Computed values

With r2SCAN + one-dimensional multiphonon theory with HSE06 coupling, we obtain for the carbon–hydrogen complex (C$_{N}$–H$_{i}$) in β-trisilicon tetranitride (P6$_3$/m) (N site type: 3 × Si at mean 1.73 Å, spin polarization 0 μB at q = +2 and 1 μB at q = +1, metastable minimum used for q = +1) (remark: one charge is never the lowest (negative U); the pair isn't bound at some charges; one charge would lose its carrier to a band; other routes probably dominate; such values missed their lab check badly, and real capture can be far faster) an electron capture cross-section σ$_n$ at room temperature via direct multiphonon emission, defect charge q = +2 before capture of 1.6e-21 cm².